Computed values

NiSi [Pnma], C-H pair (C off-centre on a vacant Ni site and interstitial H), MnP type structure, 96-site supercell, 1.08 Å apart, sharing 3 host neighbours, C beside 3 Si and 1 Ni, H beside 6 Si | RPBE on rescaled r2SCAN geometries (remark: not checked against measurements; may include binding to the vacancy beside C; the interaction reaches far, so further shells and periodic images may matter) | binding energy of the complex (positive if association is favoured): 0.988 eV
cubic molybdenum [No. 229], pair of substitutional manganese (replacing molybdenum) and interstitial hydrogen atoms, 108-atom host supercell | PBEsol on rescaled r2SCAN geometries (remark: not checked against measurements; the functionals find different magnetic states) | binding energy of the lowest-energy configuration found (positive = attractive): 0.298 eV